Computed values

MnFeCo [I4mm] was studied in MACE-MPA-0 (machine-learned potential), where its shear modulus (Hill average) equals 66.23 GPa, its Young's modulus (Hill average) equals 160.8 GPa and its highest zone-centre vibration of the computed cell equals 190.6 cm⁻¹.